Calculated properties

r2SCAN+rVV10 gives the band of the antisymmetric Si-H stretch of SiH3 bonded to Sn (one mode per cell) at the reacting site after the step SiH4(g) → SiH3* + H* (at the two atoms of one dimer (bare Si and bare Sn)) on clean Si(001)-(2×1) surface (2.4 nm² cell) (remark: the product may have lower forms) a vibrational frequency in the harmonic approximation of 2231 cm⁻¹, a Morse estimate of the anharmonic vibrational wave number of 2154 cm⁻¹ and a harmonic frequency of the deuterated isotopologue (D replacing H) of 1613 cm⁻¹. HSE06 at r2SCAN's lattice predicts that a H–O defect pair (H_i–O_i) in monoclinic ZrO2 (charge +1, at a 3-fold site of O, C1 symmetry, local vibrational mode: the 3rd highest of 3, a bend or wag of H across its bond to O) has a vibrational frequency in the harmonic approximation of 926 cm⁻¹. r2SCAN meta-GGA gives C on Al's site in alpha-Al2O3 in R-3c (charge +1, C3 symmetry, local vibrational mode: the 2nd highest of 2, mostly of atoms other than the defect's C) (remark: its lab check passed, but had no case like this) a vibrational frequency in the harmonic approximation of 1044 cm⁻¹. r2SCAN+rVV10 predicts that the band of the torsion of OH bonded to Si (one mode per cell) at the reacting site after the step O-HfCl3* + N2H4 → O-HfCl2(NHNH2)* + HCl (earlier: HfCl4 binds at O-H and loses Cl as HCl) on α-cristobalite SiO2(101) surface with 4.9 single silanol groups per nm² (1.6 nm² cell) (remark: such values missed their lab check in r2SCAN+rVV10; the product may have lower forms) has a vibrational frequency in the harmonic approximation of 775 cm⁻¹ and a harmonic frequency of the deuterated isotopologue (D replacing H) of 563 cm⁻¹. rev-vdW-DF2 predicts that the band of the skeletal bend at Sn bonded to two F and four O (mixed with the symmetric Sn-F stretch of F bonded to two Sn; 2 modes per cell) on fluorinated rutile SnO2(110), with 4.7 terminal F and 4.7 bridging F per nm² (1.3 nm² cell) (remark: such values missed their lab check in r2SCAN+rVV10) has an intensity-weighted harmonic frequency ΣI_iω_i/ΣI_i of 447 cm⁻¹. RPBE at r2SCAN's lattice gives P on Si's site next to P on Si's site in beta-Si3N4 in P63/m (charge -2, C1 symmetry, local vibrational mode: the 3rd highest of 4 found about its light atoms, in a phonon gap) (remark: its lab check passed, but had no case like this; further local modes may be missing) a vibrational frequency in the harmonic approximation of 792 cm⁻¹. HSE06 at r2SCAN's lattice gives a vacancy–H defect pair (v_N–H_i) in wurtzite AlN (charge 0, Cs symmetry, local vibrational mode: the 2nd highest of 3, a bend or wag of H across its bonds to Al and Al) a vibrational frequency in the harmonic approximation of 1141 cm⁻¹. rev-vdW-DF2 predicts that the band of the Hf-O stretch of OH bonded to Hf (mixed with the torsion of OH bonded to Hf; 3 modes per cell) on hydroxylated (-111) face of monoclinic-phase HfO2 with singly coordinated OH at 2.3 nm⁻² and bridging OH at 2.3 nm⁻² (1.3 nm² cell) (remark: such values missed their lab check in r2SCAN+rVV10) has an intensity-weighted harmonic frequency ΣI_iω_i/ΣI_i of 517 cm⁻¹. ωB97X-D3(BJ) predicts that gaseous GaCl(OH) (name: chloro(hydroxo)gallium) has a mode 1 harmonic frequency (6 modes sorted low to high) of 155 cm⁻¹, a mode 2 harmonic frequency (6 modes sorted low to high) of 332 cm⁻¹, a mode 3 harmonic frequency (6 modes sorted low to high) of 406 cm⁻¹, a mode 4 harmonic frequency (6 modes sorted low to high) of 669 cm⁻¹, a mode 5 harmonic frequency (6 modes sorted low to high) of 801 cm⁻¹ and a mode 6 harmonic frequency (6 modes sorted low to high) of 3894 cm⁻¹. rev-vdW-DF2 predicts that the band of the wag of PH2 bonded to P (one mode per cell) at the reacting site after the step PH3(g) + H* → PH2* + H2(g) (at a surface P atom; with one H on each dimer) on H-covered In0.5Ga0.5P(001)-2×2 (1.3 nm² cell) (remark: the product may have lower forms) has a vibrational frequency in the harmonic approximation of 692 cm⁻¹. PBEsol at r2SCAN's lattice gives P on Si's site next to interstitial H in Si2N2O in Cmc21 (charge 0, C1 symmetry, local vibrational mode: the 3rd highest of 4, a bend or wag of H across its bond to P) (remark: may lie within the host's longitudinal optical band) a vibrational frequency in the harmonic approximation of 1216 cm⁻¹. HSE06 at r2SCAN's lattice predicts that interstitial N in beta-Ga2O3 in C2/m (charge +2, C1 symmetry, local vibrational mode: the highest of 2, mainly a stretch of O-N) (remark: its lab check passed, but had no case like this) has a vibrational frequency in the harmonic approximation of 1345 cm⁻¹. DFT (PBEsol) gives the band of the O-H stretch of OH bonded to Ge (4 modes per cell) at the reacting site before the step O-H* + SiMe3(NMe2) → O-SiMe3* + HNMe2 on Ge(100)-2×1 saturated with one OH and one H per dimer (OH groups aligned on one side of the row) (1.3 nm² cell) an intensity-weighted harmonic frequency ΣI_iω_i/ΣI_i of 3655 cm⁻¹. r2SCAN meta-GGA gives Nb on Mo's site next to interstitial H in 2H-MoS2 in P63/mmc (2H polytype, at the measured lattice, charge 0, Cs symmetry, local vibrational mode: the highest of 3, mainly a stretch of S-H) (remark: the structure may be metastable in r2SCAN) a vibrational frequency in the harmonic approximation of 2491 cm⁻¹, a wavenumber ν̃ in the harmonic approximation for ²H on the defect's H site of 1789 cm⁻¹ and a harmonic frequency with ³⁴S substituted for ³²S at a site 1.36 Å from the defect's H of 2489 cm⁻¹. RPBE at r2SCAN's lattice gives a C–Cl defect pair (CSi–ClC) in 4H-SiC (4H polytype, charge +3, Cs symmetry, local vibrational mode: the 2nd highest of 4) (remark: may lie within the host's longitudinal optical band) a vibrational frequency in the harmonic approximation of 997 cm⁻¹. ωB97X-D3(BJ) predicts that gaseous MoCl2I⁻ (quintet, anion of: dichloroiodomolybdenum) has a mode 1 harmonic frequency (6 modes sorted low to high) of 22 cm⁻¹, a mode 2 harmonic frequency (6 modes sorted low to high) of 74 cm⁻¹, a mode 3 harmonic frequency (6 modes sorted low to high) of 84 cm⁻¹, a mode 4 harmonic frequency (6 modes sorted low to high) of 217 cm⁻¹, a mode 5 harmonic frequency (6 modes sorted low to high) of 304 cm⁻¹ and a mode 6 harmonic frequency (6 modes sorted low to high) of 334 cm⁻¹. RPBE at r2SCAN's lattice predicts that a Si-for-In substitution (SiIn) in bixbyite In2O3 in Ia-3 (charge +1, S6 symmetry, local vibrational mode: the 2nd highest of 3 found about its light atoms, in a phonon gap) (remark: its lab check passed, but had no case like this; further local modes may be missing; may lie within the host's longitudinal optical band) has a vibrational frequency in the harmonic approximation of 271 cm⁻¹. ωB97X-D3(BJ) predicts that gaseous RuHF2⁺ (triplet, cation of: difluorohydridoruthenium) has a mode 1 harmonic frequency (6 modes sorted low to high) of 154 cm⁻¹, a mode 2 harmonic frequency (6 modes sorted low to high) of 368 cm⁻¹, a mode 3 harmonic frequency (6 modes sorted low to high) of 678 cm⁻¹, a mode 4 harmonic frequency (6 modes sorted low to high) of 791 cm⁻¹, a mode 5 harmonic frequency (6 modes sorted low to high) of 814 cm⁻¹ and a mode 6 harmonic frequency (6 modes sorted low to high) of 2256 cm⁻¹. RPBE at r2SCAN's lattice gives B on Ga's site next to a vacancy of Ga in zinc-blende GaAs in F-43m (charge -3, Cs symmetry, local vibrational mode: the 3rd highest of 3) a harmonic mode frequency ω (64-site supercell, Brillouin zone sampled at one point) of 459 cm⁻¹. RPBE at r2SCAN's lattice gives a Si–H defect pair (Si_C–H_i) in diamond (C) (charge +1, C1 symmetry, local vibrational mode: the 2nd highest of 2) a harmonic mode frequency ω (96-site supercell, Brillouin zone sampled at one point) of 1794 cm⁻¹. r2SCAN meta-GGA predicts that a H–N defect pair (H_i–N_i) in wurtzite GaN (charge 0, C1 symmetry, local vibrational mode: the 2nd highest of 8, a bend or wag of H across its bond to N) has a vibrational frequency in the harmonic approximation of 1464 cm⁻¹, a harmonic wavenumber after ¹⁴N → ¹⁵N isotopic substitution at the defect N atom of 1462 cm⁻¹ and a harmonic wavenumber after ¹⁴N → ¹⁵N isotope substitution at an N site 1.02 Å from the defect H atom of 1462 cm⁻¹.